Computed values

bromine(I) chloride (Cmcm) by rev-vdW-DF2 → E_f -0.14 eV/atom
AuSi (gold silicide) (Cmcm) by r²SCAN → E_f 0.23 eV/atom
MoGeSi (I4mm) by r²SCAN → total magnetic moment per atom 0.00 μ_B/atom
zinc telluride (Pm3̄m) by r²SCAN+rVV10 → density ρ 7.16 g cm⁻³, formation energy with respect to competing phases 799 meV atom⁻¹, cohesive energy E_c 1.83 eV/atom, density of states at the Fermi level 0.56 per eV per atom; vs observed: ZnTe (F-43m): density = 5.51 g/cm³ (300 K), cohesive energy = 109 kcal/mol
GaCrO₃ (gallium chromium oxide) (R3c) by r²SCAN+U+rVV10, averaged at 300 K → average hole effective mass 3.02 m_0
Li4CuCl5 (R3m) by r²SCAN+rVV10 → vertical energy spacing from the valence band edge to the next band below 0.00 eV, minimum energy separation to the next conduction band for states near the CBM 1.27 eV, smallest energy separation to the next band among states near the valence band maximum 0.00 eV, magnitude of the exchange splitting of the conduction band edge 0.00 eV, magnitude of the exchange splitting of the valence band edge 0.00 eV
cesium bromodichloride (R3̄m) by r²SCAN+rVV10 (remark: without LO-TO splitting) → ω_max(Γ) 274 1/cm
intermetallic BaPt₂Al₂ (P4/nmm) by r²SCAN → width of the photon-energy range with indefinite permittivity 0.00 eV, C* 9, L* value 83, a* (CIE 1976 L*a*b*) 0.00, CIELAB yellow-blue coordinate b* 9, minimum plasma energy over polarizations 3.07 eV
SnGeTeI₂ (P3m1) by r²SCAN+rVV10 → calculated energy band gap 1.09 eV
W2TcAsSe5 (Cm) by HSE → calculated energy band gap 1.44 eV
zinc monouranate (R3̄m), temperature: 600, doping: 20 by r²SCAN → n-type conductivity mass at 600 K and a doping level of 10²⁰ cm⁻³ 12.22 m_0, n-type Fermi surface complexity factor N_v*K* at 10²⁰ cm⁻³ and 600 K 0.8, peak thermoelectric power factor (PF) for electrons along the most favorable axis at 600 K with a constant relaxation time of 10 fs 28.1 μW/(cm K²), hole conductivity effective mass m*_c (p = 10²⁰ cm⁻³, T = 600 K) 7.99 m_0, complexity factor N_v*K* at a hole doping level of 10²⁰ cm⁻³ and T = 600 K 1.5, peak thermoelectric power factor (PF) for holes along the most favourable axis at 600 K with a constant relaxation time of 10 fs 32.2 μW/(cm K²)
Ca₄Au₅Ge₃ (calcium gold germanide) (Cm) by r²SCAN with spin-orbit coupling → r2SCAN mean spin splitting at E_F 90 meV